First-principles data

compound; space group; method; remark; formation enthalpy [eV atom⁻¹]
Co3Pd; Imm2; PBEsol; -; 0.08
ZrNbIr2; Amm2; PET-OMat-S (machine-learned potential); -; -0.67
NbSeTe; P3m1; LDA; doubtful: it includes the strain energy of another functional's geometry; -0.65
MgGeO2; C2/m; LDA; doubtful: it relaxed to a cell whose proportions differ from the given one's by over 8%; -1.98